DFT results

r2SCAN meta-GGA predicts that an In atom (bonded to 6 O; 3.68 Å from the defect) at an O vacancy holding one H (charge -1; as H on metal; the missing O was bonded to 1 In, 1 Ga and 2 Zn; nearest metals Zn at 1.7 Å, Zn at 1.8 Å, Ga at 1.8 Å, In at 2.6 Å and Zn at 3.3 Å) in a-InGaZnO$_4$ obtained at a quenching rate of 270 K ps⁻¹ (remark: not checked against measurements; a learned potential made the glass; it may ionize in a larger cell; metals trap two of the electrons, and in HSE06 such forms are almost never as stable as charge +1; without the cell's charged background, about 0.2 eV higher per unit of positive charge; with the core hole its sign may differ) has an initial-state contribution to the In 1s binding energy shift from the average over In atoms in the defect-free film of 0.06 eV and an In 1s binding energy shift without final-state effects, relative to the same atom in the absence of the defect of 0.20 eV.